Computed values

- trigonal In5GaP5As (P3m1, No. 156), neutral In vacancy defect (site 3 of 5), supercell of 48 atoms: mTASK theoretical widest DOS gap near the Fermi level EF 1.042 eV, theoretical HOMO-LUMO gap 0.000 eV
- tetragonal ScCo2BSi (I4mm, No. 107): r2SCAN meta-GGA E_form -0.64 eV per atom